Simulation summary

PBEsol ΔSCF on r2SCAN+rVV10 geometries run on hydroxylated α-Al₂O₃ (0001) facet with bridge-bonded OH at a surface concentration of 15.3/nm², Cl atom (in Cl2OV; bonded to V; accepting an H bond from O; Cl-V 2.29 Å) of the adsorbed product of the step O-H* + VOCl3 → O-VOCl2* + HCl, surface coverage 0.73 nm⁻² (remark: its lab check passed, but had no case like this; the product may have lower forms) finished: Cl 2p3/2 BE (vs. E_vac of the adsorbate-free surface, one-point calibration to experiment) = 202.19 eV
PBEsol on r2SCAN geometries run on AlMo₃ (Pm3̄n, No. 223), Si diffusion by exchange with a vacancy, from substitutional Si on the Mo sublattice plus an Mo vacancy, the most stable pair having Si on an Al site (remark: the same calculation in r2SCAN missed its lab check; an upper bound) finished: E_a for diffusion at constant c_v = 1.66 eV
HSE06-D3(BJ)//r2SCAN+rVV10 run on Si(001)-2×1 slab with Ge as its top layer and no other adsorbates, reaction C3H7* → H* + C3H6(g) (β-hydride elimination; the group's β H atom goes to a surface Ge atom that is two bonds from its site) at the two atoms of one dimer (Ge-C3H7 and Ge-H), 2.36 nm² surface cell (remark: not checked against measurements; a state with two lone dangling bonds may have a lower, spin-polarized form) finished: energy of the separated products relative to the initial state = 2.02 eV, reaction energy to the bound products, pre-desorption = 1.19 eV, desorption energy of the gas-phase product = 0.83 eV
RPBE at r2SCAN's lattice run on monoclinic HfO₂ (P2₁/c, No. 14), defect pair of a La-on-Hf substitution and a C-on-O substitution (La_Hf–C_O), charge 0, at a 4-fold site of O, C1 symmetry, local vibrational mode: the 2nd highest of 2, an asymmetric Hf-C-Hf stretch (remark: its lab check passed, but had no case like this; may lie within the host's longitudinal optical band) finished: harmonic frequency ω = 820 cm⁻¹
r2SCAN+rVV10 run on α-cristobalite SiO₂(101) surface with 4.9 single silanol groups/nm², reaction O-SiHMe2* + NH3 → O-SiMe2(NH2)* + H2 (co-reactant's ligand exchange; following O-H* + SiH2Me2 → O-SiHMe2* + H2; the grafted Si is bonded to one O of the surface), 1.63 nm² surface cell finished: TS imaginary frequency (lower bound) = 344 cm⁻¹
optB88-vdW//rev-vdW-DF2 run on SiH₃CH₃* dissociation to SiH₂CH₃* and H* on N(CH₃)₂-precovered (3.7 nm⁻²), Si-terminated C54-TiSi₂(111), 1.36 nm² surface supercell (remark: the same calculation in rev-vdW-DF2 missed its lab check on clean surfaces' barriers; the barrier may be too high, as the path starts above the reactants' lowest state; the layer rearranges into a higher form than its reference, and a lower one may exist) finished: E_TS − E_IS, with the adsorbed reactant as initial state = 0.76 eV, reverse barrier referenced to the products adsorbed separately = 0.81 eV, energy of the activated complex relative to the reactant in the gas phase = 0.36 eV
HSE06 run on an O vacancy near the interface of SiO2 on Si(111), 2.4 Å into the amorphous SiO2 from interface 1, at a site bonded to 2 Si (remark: one site in one model; its rebonding leaves an atom further out short of a bond) finished: net spin polarization N↑ − N↓ in charge state +2 = 0.00 Bohr magnetons, minimum Si–Si distance across the vacancy (q = +2) = 5.42 Å
HSE06 run on MgO (Fm-3m), Ti on Mg's site, charge +1, spin 1/2, about D4h symmetry, nucleus: Ti with 6 O at 2.01 to 2.09 Å, part of the defect and with the most spin (remark: transition-metal guests' couplings missed their lab check; much of the isotropic part may be the PAW potential's error; the orbital term is left out, and may be large) finished: principal value of A(⁴⁷Ti) with the smallest magnitude = 26.2 MHz, ⁴⁷Ti hyperfine matrix eigenvalue with the second-largest absolute value = 26.2 MHz, ⁴⁷Ti principal hyperfine coupling constant (largest in magnitude) = 79.0 MHz, core-polarization contribution to the ⁴⁷Ti isotropic hyperfine coupling = 60.1 MHz
DD-r2SCAN run on β-Ga2O3 (C2/m), Li on Ga's site next to Sn on Ga's site, in its lowest form at each charge (remark: not checked against measurements) finished: lowest principal value of the force dipole tensor at defect charge q = -1, Fermi level at the top of the valence band (positive when it dilates the crystal) = 9.1 eV, intermediate principal double-force moment of the defect (elastic dipole, positive = expansive), charge -1, Fermi level at the top of the valence band = 10.0 eV, largest principal elastic dipole component, q = -1, Fermi level referenced to and set at the VBM (positive sign for lattice dilation) = 11.4 eV
r2SCAN+rVV10 run on La₂Si₂O₇ in the amorphous state, reaction La-O + H2S → La-SH + H-O of one molecule with one La-O bond, a single bond of length 2.41 Å selected for low TS energy, target La bound to 7 O, departing O bound to 1 Si plus 2 La at 97° and 121° from the bond (remark: a learned potential made the glass; the attacked bond doesn't fully break) finished: computed band gap E_g at Γ for the transition structure = 4.65 eV, computed supercell band gap at Γ in the product state = 4.34 eV
r2SCAN ΔSCF run on amorphous SiO₂ sandwiched between Mo(110) electrodes with 1.8 additional O atoms/nm², O atom (bonded to 1 Si at 1.66 Å and 3 Mo at 2.20 to 2.33 Å; 3.7 Å from the defect's centre; 1.7 Å into the amorphous SiO2 from the electrode's outer plane) at interstitial C (0.3 Å outside the electrode's outer plane) in a stack (remark: atoms' shifts narrowly missed their lab check; one small model of the interface; the stack has a lower, rebuilt form; the shift's zero is unsure by a few tenths of an eV) finished: O 1s CLS vs. the mean BE 3–5.5 Å from the metal in defect-free a-SiO₂ = -0.62 eV
r2SCAN+rVV10//rev-vdW-DF2 run on reaction Ni(CH2CHCH2)2* → Ni(CH2CHCH2)* + CH2CHCH2* on Ni-terminated δ-Ni2Si(100) (axes b < a < c) precovered with 6.7 CH3 per nm², 1.05 nm² surface supercell (remark: the same calculation in rev-vdW-DF2 missed its lab check on clean surfaces' barriers; the layer rearranges into a higher form than its reference, and a lower one may exist; DFT didn't follow the whole path) finished: E_TS − E_IS, with the adsorbed reactant as initial state = 1.44 eV, energy of the activated complex relative to the reactant in the gas phase = 0.89 eV
r2SCAN+rVV10 run on m-Hf₀.₅Zr₀.₅O₂ (1̄11) slab in vacuum (P21/c, 6 cation layers), Hf and Zr in alternate planes, bare, doped with 2 N for O and 1 O vacancy per 44 Å² cell, dopants in the second cation layer (remark: not checked against measurements; includes a move of the O vacancy to the surface) finished: mean bond-vector displacement upon doping in cation plane 1 from the face nearest the dopants = 0.82 Å, mean bond-vector displacement upon doping in cation plane 2 from the face nearest the dopants = 0.35 Å, mean bond-vector displacement upon doping in cation plane 3 from the face nearest the dopants = 0.14 Å, mean bond-vector displacement upon doping in cation plane 4 from the face nearest the dopants = 0.07 Å, mean bond-vector displacement upon doping in cation plane 5 from the face nearest the dopants = 0.04 Å, mean bond-vector displacement upon doping in cation plane 6 from the face nearest the dopants = 0.03 Å
HSE06 on r2SCAN+rVV10 geometries run on polar orthorhombic (Pca21) Hf₀.₇₅Zr₀.₂₅O₂ with Ga on 6.25% of the cation sites and compensating vacancies on 1.56% of the O sites, zero external stress, single Hf₂₃Zr₇Ga₂O₆₃ SQS cell, lowest-lying free (unconstrained) switching path found, 32-f.u. cell (remark: not checked against measurements; the saddle is unconfirmed) finished: activation barrier for ferroelectric switching = 28.6 meV per formula unit
r2SCAN+rVV10 run on AlN(10-10), with one NH2 on each top Al and one H on each top N, band of the scissor of NH2 bonded to Al (the higher in wavenumber of 2 such; 2 modes per cell) at the reacting site after the step N-H* + N-Hf(NH2)3* → (N)2Hf(NH2)2* + NH3 (earlier: HfCl4 binds at N-H and loses Cl as HCl, then NH3 replaces the grafted group's Cl with NH2, releasing HCl (three times)), 0.9 nm² cell (remark: the product may have lower forms) finished: intensity-weighted mean harmonic frequency = 1569 cm⁻¹, ν̃_harm with H replaced by ²H = 1161 cm⁻¹
LAK on r2SCAN geometries run on amorphous indium zinc oxide with an atomic In:Zn ratio of 5:1, O atom (bonded to 4 In; 3.92 Å from the defect) at an O vacancy holding two H (charge +2; as one H on metal and a hydroxyl; the missing O was bonded to 3 In; nearest metals In at 2.0 Å, In at 2.3 Å, In at 2.7 Å, Zn at 2.8 Å and In at 3.5 Å) (remark: such values missed their lab check; a learned potential made the glass) finished: ¹⁷O C_Q = 1.34 MHz
RPBE//rev-vdW-DF2 run on decomposition of surface-bound SiH₃CH₃ to surface-bound SiH₂CH₃ and H on Si-terminated CoSi₂(111) bearing a Cp precoverage of 4.0 per nm², 1.49 nm² surface supercell (remark: the layer has a lower arrangement that the search missed; the barrier may be too high, as the path starts above the reactants' lowest state; the saddle is mainly another motion than the bond's breaking; the reactant is unbound in this method, so this means little) finished: E_TS − E_IS, with the adsorbed reactant as initial state = 1.86 eV
binary-encounter-Bethe (BEB) theory on G0W0 levels//ωB97X-D3(BJ) run on gaseous Cu(nacnac)(PH3), name: (N,N'-dimethyl-2,4-pentanediiminato)(phosphine)copper (remark: not checked against measurements) finished: total electron-impact ionization cross section at the peak = 33.3 Å², electron ionization (EI) cross-section peak energy = 78 eV
r²SCAN run on cation-codoped polar orthorhombic HfO₂ containing Ca (6.25% of cation sites) and Ta (12.5% of cation sites), stress-free, one Hf₂₆Ta₄Ca₂O₆₄ SQS, homogeneous ferroelectric reversal, oxygen shifting across the cation planes via the Pbcm phase (remark: not checked against measurements) finished: activation barrier for ferroelectric switching = 169.7 meV per formula unit, energy of the switched state relative to the initial state, with the dopant sites unchanged = 2.8 meV per formula unit, half of the polarisation reversal 2P_s along the c-axis = 70.4 μC/cm2
DD-r2SCAN run on wurtzite GaN (P63mc), Li on Ga's site next to S on N's site, net spin 2 μB at charge +1 and 1 μB at charge 0 (remark: from an extrapolated curve; such barriers missed their lab check, and real ones can be far lower) finished: height of the crossing point above the initial-state minimum in the configuration coordinate diagram, electron capture at q = +1 = 1.56 eV, Marcus barrier for electron capture in charge state +1 = 2.01 eV, classical hole capture barrier at charge 0 from the configuration coordinate diagram = 0.00 eV, E_b (Marcus), hole capture, q = 0 = 0.00 eV
LAK with a full core hole on r2SCAN geometries run on a-In–Ga–Zn–O with cation ratio In:Ga:Zn = 2:1:3, O atom (neighbours Ga at 1.84 Å (which has 4 O), Zn at 2.01 Å (3 O), Zn at 2.07 Å (4 O), In at 2.23 Å (6 O); 2.29 Å from the defect) at an O vacancy (charge +2; the missing O was bonded to 1 Ga and 2 Zn; nearest metals Zn at 2.0 Å, Ga at 2.4 Å, Zn at 2.7 Å, Zn at 2.8 Å and Ga at 3.3 Å) (remark: such values missed their lab check; a learned potential made the glass; includes a lasting rearrangement of the glass) finished: O K-edge XANES onset shift (same atom, with defect minus without) = 0.41 eV, shift in the center of gravity of the O K-edge absorption relative to the same atom without the defect = -0.15 eV
r2SCAN with HSE06 band edges run on TiZrPb₂O₆ (R3m, No. 160), Ga-on-Ti substitution (Ga_Ti), growth conditions chosen to minimise the dopant's formation energy, chemical potentials of -3.57 eV (Ga) and -8.05 eV (Ti) referenced to the elements (remark: not checked against measurements) finished: E_form at the VBM (q = +1) = 1.55 eV, E_form at the VBM (q = 0) = 1.62 eV
LAK with a full core hole on r2SCAN geometries run on a-In–Ga–Zn–O with cation ratio In:Ga:Zn = 2:1:1, O atom (neighbours Ga at 1.83 Å (which has 4 O), Zn at 2.00 Å (4 O), Zn at 2.04 Å (4 O), In at 2.22 Å (5 O)), melt-quench model no. 7, without defects, 1 eV smearing, energy calibration from the experimental ZnO peak position (remark: such values missed their lab check; a learned potential made the glass) finished: oxygen K-edge XAS onset (0.25 Mb cross-section threshold) = 532.45 eV, O K-edge absorption centroid position in the 528–548 eV window = 538.74 eV, X-ray absorption peak energy E_p (O K edge, 1st of 3 peaks) = 534.0 eV, O K-edge absorption peak energy (2nd of 3 peaks) = 537.3 eV, O K-edge XANES peak position (peak 3 of 3) = 541.4 eV
HSE06 run on a-In-Ge-O (In:Ge = 5:1) containing an H_i defect, E_F at CBM, ½H₂ as reference state, 155-atom structure no. 6 (remark: a learned potential made the glass; the activation energy is too high, to judge by measurements on In-Ga-Zn oxides) finished: ΔE_f(min) + ΔE_m(long-range) for charge state +1 = -0.21 eV
ωB97X-D3(BJ) run on vapor-phase conversion of Hf(CH₃)₂I₂ and Al(CH₃)₃ into Hf(CH₃)₃I and Al(CH₃)₂I by exchange of ligands finished: entropy change of the reaction at 298 K and 1 bar = 19.0 J/(mol K), ΔZPE of reaction = -2.9 kJ mol⁻¹
rev-vdW-DF2//r2SCAN+rVV10 run on β-Si₃N₄(0001) surface with 6.0 OH groups and 6.0 NH groups per nm², etch step (*N)2(*NH)SiF + HCl(g) → (*N)(*NH)SiClF + *NH (HCl breaking the Si-N back bond (to *N)), 1.50 nm² supercell (remark: r2SCAN+rVV10 missed its lab check on barriers; the surface is metastable, as it has a lower form) finished: activation energy from the adsorbed state = 1.61 eV, reverse activation barrier = 0.17 eV
rev-vdW-DF2 run on CH₃CH₂I(ads) → CH₃CHI(ads) + H(ads) on Me-amd-precovered (2.5 nm⁻²) Rh(111), 1.57 nm² cell, Me-amd: N,N'-dimethylacetamidinate (remark: the barrier may be too high, as the path starts above the reactants' lowest state) finished: r(C···H) of the scissile bond in the transition structure = 1.37 Å, absolute value of the transition-state imaginary frequency, frozen slab = 586 cm⁻¹, net QTAIM charge on the adsorbate in the transition state = 0.13 e, ΔZPE‡ (forward) = -0.13 eV
HSE06-D3(BJ)//r2SCAN+rVV10 run on GaF₃(011̄2) with a single extra GaF₃ formula unit, reaction Ga* + 3 F* + 2 NH3(g) → GaF3(NH3)2(g) at the added Ga atom (originally bonded to 6 F), surface unit cell of 2.01 nm² (remark: not checked against measurements) finished: energy change of the overall reaction per etched atom = -0.09 eV
r2SCAN+rVV10 run on cation-codoped polar orthorhombic Hf₀.₅Zr₀.₅O₂ containing Zn (3.12% of cation sites) and W (3.12% of cation sites), fully relaxed, one Hf₁₅Zr₁₅ZnWO₆₄ special quasirandom structure (SQS), single-domain, x_1 along the long axis and x_3 along P, with P referenced to fluorite (remark: not checked against measurements) finished: piezoelectric modulus d33 = -2.4 pm/V, piezoelectric modulus d31 = -4.4 pm/V, piezoelectric modulus d32 = -2.2 pm/V, piezoelectric modulus d15 = -3.5 pm/V, piezoelectric modulus d24 = 7.3 pm/V, piezoelectric strain coefficient d33,f of a laterally clamped film, along c = -4.34 pm/V
PBE0-D3(BJ)/SMD//B3LYP-D4 run on hydrolysis of the Si–O bond in the SiO₂ cluster model Si(OH)F₂-OSiH₃ by H2O in aqueous solution, no further explicit waters, etchant at 1 mol/L, an alternative to the lowest path found, associative path (remark: this method missed its lab check; the vibrations don't confirm a saddle) finished: overall free-energy barrier ΔG‡ (25 °C, largest climb from the reactants or any earlier minimum) = 118.9 kJ mol⁻¹
CCSD(T)//ωB97X-D3(BJ) run on the gas-phase protolysis WO(OH)2F2 + H2O → WO(OH)3F + HF (remark: the same calculation in ωB97M-V missed its lab check on activation energies; the saddle lies below the separated products; its basis overbinds saddles with such heavy atoms, so the barrier is probably too low) finished: activation enthalpy at 298 K relative to the separated reactants on the singlet surface = -2.8 kJ mol⁻¹
r2SCAN ΔSCF on r2SCAN+rVV10 geometries run on bare Ni(111) slab, surface Ni atom (bonded to 9 Ni, and to Mo of the adsorbate; 0.1 Å below the adsorbate-free surface's top heavy atom) beside reacted MoO2Cl2 (split into ClMoO2 (on Ni) and Cl (on Ni)), surface coverage 1.20 nm⁻² (remark: its lab check passed, but had no case like this; other products may be lower; about the mean of a spin-split line) finished: Ni 2p3/2 relative binding energy (substrate line set to zero) = 0.66 eV, Ni 2p3/2 XPS shift due to initial-state effects, measured from the substrate's own peak = 0.16 eV, core-hole screening contribution to the Ni 2p3/2 BE shift relative to the substrate signal = 0.50 eV